Calculated properties

Crystal & Symmetry & Method & Result \\
\hline
Ge1 O2 Sn1 Sr6 & #123 & SevenNet-0 (machine-learned potential) & formation energy from the elements -1.49 eV atom⁻¹ \\
Cd2 S1 Se1 & #8 & DFT (PBEsol) & average bond length from Se to its 4 closest atoms 2.630 Å; average bond length from S to its 4 closest atoms 2.527 Å \\